compound  space group  system  method  result
tetragonal ordered YOBr$_{0.5}$I$_{0.5}$  P4mm  isolated sheet, 1-layer slab  rVV10  calculated band gap 3.31 eV
(11-20)-oriented rhombohedral F6 Pd1 Rb1 surface  R-3m  3.9 Å thin film  r2SCAN  density of states within about 0.2 eV of the Fermi level 1.746 states/eV per atom